## Al(C2H5)2(dmap) adsorbed on Al/Cu-terminated η2-CuAl(001) (axes b < c < a), dmap: 1-dimethylamino-2-propoxide
r²SCAN+rVV10//rev-vdW-DF2 results
remark: the same calculation in rev-vdW-DF2 missed its lab check
adsorption energy (negative values indicate binding): -2.37 eV
ΔEf (vs. Al(s), CH4(g), H2O(g), NH3(g), H2(g)): 4.20 eV

## Σ3 (110) twist grain boundary in bcc Mo, uniaxial tension normal to the boundary at 0 K, in-plane lattice fixed, 39-site bicrystal, narrowest width 2.7 Å, boundary spacing 15 Å, 450 eV plane-wave cutoff, strain relative to the clean bicrystal's length
r²SCAN results
length of the Mo–Mo bond that lengthens most under the load, at 0% strain: 2.70 angstrom
largest void radius r_void to the nearest atomic center at ε = 0%: 1.9 angstrom

## gas–solid reaction TiI4(g) + SiCl4(g) + 4 H2(g) -> TiSi(s) + 4 HCl(g) + 4 HI(g)
RPBE//rev-vdW-DF2 results
remark: this method missed its lab check, putting depositions too far uphill
electronic reaction energy ΔEr: 5.63 eV
Gibbs reaction energy at 200 °C, all gases at 1 bar each: 4.05 eV
Gibbs reaction energy at 300 °C, all gases at 1 bar each: 3.74 eV
Gibbs reaction energy at 400 °C, all gases at 1 bar each: 3.43 eV

## Mo-doped Zn2SnO4 (P4122), 6.25% Mo_Zn, 1.5×10²¹ cm⁻³, periodically repeated neutral dopants, site with 6 O neighbors, r2SCAN lattice constants of the pristine host, no SOC
HSE06 on r²SCAN geometries results
remark: this method missed its lab check
calculated Δ(EC − EV) of the pristine host with the same density n of jellium-compensated electrons: -0.165 eV
upward shift of the absorption onset energy (pristine host, same electron density, uniform neutralising background): 1.274 eV
optical effective mass for the same electron doping modelled by a uniform neutralising background instead of dopants: 0.440 m0
unscreened plasma energy ħω_p of the undoped host at the same electron density in jellium: 2.20 eV

## amorphous InGaZnO4 with a low mass density of 5.53 g cm⁻³, Zn atom (bonded to 4 O; 2.57 Å from the defect) at an O vacancy with one H 2.6 Å away (charge -1; as H on metal; the missing O was bonded to 2 In and 1 Zn; the metals nearest to the vacant site are In at 1.5 Å, In at 1.9 Å, Zn at 3.3 Å, Zn at 3.4 Å and Zn at 3.5 Å)
LAK on r²SCAN geometries results
remark: such values missed their lab check; a learned potential made the glass; the structure isn't a minimum in HSE06; metals trap two of the electrons, and in HSE06 such forms are almost never as stable as charge +1
⁶⁷Zn NMR quadrupolar coupling parameter C_Q: 25.9 MHz

## CdTe (space group F-43m) doped with 4.5×10²⁰ cm⁻³ Br occupying 3.12% of the Te sublattice, r2SCAN+rVV10 cell dimensions of the dopant-free crystal, periodic dopants in the neutral charge state, local point group -43m
r²SCAN results
remark: not checked against measurements
average Br nearest-neighbor distance: 2.909 angstrom
Br displacement from the substitutional site: 0.00 angstrom
average nearest-neighbor distance of the replaced atom in the undoped crystal: 2.822 angstrom

## an Al vacancy near the interface of Al2O3 on Al0.25Ga0.75N(0001), 0.8 Å into the Al0.25Ga0.75N from interface 1, the Ga face, (0001), of Al0.25Ga0.75N against Al2O3, at a site bonded to 3 N + 1 O
HSE results
remark: one site in one model; includes a wider rearrangement of the stack; not converged with the cell's size; this method missed its lab check
optical (vertical) defect level for charge +2 → +1, referenced to the valence band edge of Al0.25Ga0.75N: 3.30 eV
reorganization energy in the final charge state, q = +2 → +1: 1.58 eV
optical (vertical) defect level for charge +1 → +2, referenced to the valence band edge of Al0.25Ga0.75N: 0.46 eV
reorganization energy in the final charge state, q = +1 → +2: 1.26 eV
mass-weighted structural difference between the equilibrium geometries in charge states +2 and +1: 2.3 amu^½ Å

## gaseous La(iPrCp), name: (isopropylcyclopentadienyl)lanthanum
CCSD(T)//ωB97X-D3(BJ) results
remark: not checked against measurements; a ground state's spin is unsure; spin-contaminated
vertical first electron affinity: 0.73 eV
adiabatic electron affinity Eea: 0.76 eV